With r2SCAN meta-GGA, we obtain for monoclinic Hf₃SnSe₆Te₂ [P2/m] a calculated band-gap energy of 0.0 eV.